DFT results

amorphous Si3N4 with 4.3 F and 4.3 NH per nm², reaction Mo(CO)6 → Mo(CO)5* + CO, 1.16 nm² cell, gas at 10 Pa by transition-state theory on optB88-vdW//r2SCAN+rVV10 (remark: r2SCAN+rVV10 missed its lab check on sticking probabilities; its edge-sharing tetrahedra may be unusually reactive; one patch of a glass that a learned potential made; the slab has a lower form) -> log10 of the net turnover frequency in s⁻¹ at 150 °C, neglecting competing reactions -8.1, log10 of the net turnover frequency in s⁻¹ at 250 °C, neglecting competing reactions -6.5, log10 of the net turnover frequency in s⁻¹ at 350 °C, neglecting competing reactions -5.4, log10 of the net turnover frequency in s⁻¹ at 450 °C, neglecting competing reactions -4.6
Ru(0001) (clean surface), reaction MoF6 → MoF5* + F*, supercell area 1.01 nm², p_gas = 10 Pa by transition-state theory on rev-vdW-DF2//r2SCAN+rVV10 (remark: this method missed its lab check on sticking probabilities) -> log10 of the net turnover frequency in s⁻¹ at 150 °C, neglecting competing reactions 4.2, log10 of the net turnover frequency in s⁻¹ at 250 °C, neglecting competing reactions 4.2, log10 of the net turnover frequency in s⁻¹ at 350 °C, neglecting competing reactions 3.0, log10 of the net turnover frequency in s⁻¹ at 450 °C, neglecting competing reactions 0.8
a-HfO2 with an OH site density of 6.7 sites/nm², reaction O-H* + Hf(OtBu)4 → O-Hf(OtBu)3* + tBuOH (Hf(OtBu)4 = tetrakis(tert-butoxo)hafnium) at a full inhibitor layer of aniline (bound by aniline + OH* → C6H6N* + H2O; 4.2 per nm²), supercell area 1.19 nm², p_gas = 10 Pa by transition-state theory on r2SCAN+rVV10 (remark: not checked against measurements; a surface atom is drawn up, over an unknown barrier; an unconfirmed saddle; crowded by its periodic images; one patch of a glass that a learned potential made; the separated products may be too high; with estimated vibrations) -> log10 of the net turnover frequency in s⁻¹ at 150 °C, neglecting competing reactions -24.7, log10 of the net turnover frequency in s⁻¹ at 250 °C, neglecting competing reactions -21.5, log10 of the net turnover frequency in s⁻¹ at 350 °C, neglecting competing reactions -19.4
Mo(110) (clean surface), reaction C3H9Si* + H2 → C3H10Si + H* at a full inhibitor layer of chlorotrimethylsilane (bound by SiMe3Cl → SiC3H9* + Cl*; 2.0 per nm²), supercell area 1.54 nm², p_gas = 10 Pa by transition-state theory on r2SCAN+rVV10 (remark: this method missed its lab check on layers' densities and losses; a barrierless path may exist; the adsorbed product is no minimum; the products lie above the transition state; the saddle covers only an earlier part of the step) -> log10 of the net turnover frequency in s⁻¹ at 150 °C, neglecting competing reactions -5.4, log10 of the net turnover frequency in s⁻¹ at 250 °C, neglecting competing reactions -0.8, log10 of the net turnover frequency in s⁻¹ at 350 °C, neglecting competing reactions 1.8, log10 of the net turnover frequency in s⁻¹ at 450 °C, neglecting competing reactions 2.1